## Sn3Ge5 in #42, Si(Ge) defect (site 2 of 3), 1-in-20 replacement
HSE results
ΔE_sub: 0.19 eV

## Heusler Co2FeSi, Sb(Si) defect, 1-in-8 replacement
optPBE-vdW results
ΔE_sub: 2.07 eV